First-principles data

Cu, thin film exposing the (0001) face, ~13 Å thick, outermost Cu replaced by Pd; DFT (LDA); WF 5.7 eV
HfTiCO (space group R3m), Zr-on-Ti substitution, on 1 of 7 sublattice sites; MACE-MPA-0 (machine-learned potential); substitution energy 0.1 eV
InGaAlAs₃ (space group Imm2), neutral Ga vacancy, 30-atom simulation cell; PBE+D3 (remark: doubtful); M_tot per cell 0.408 Bohr magnetons; maximum local spin moment 0.101 Bohr magnetons
(112̄0) Ca₂SbCl surface (space group P3m1), 9.2 Å thick film; DFT-PBE; VBM depth below vacuum 4.0 eV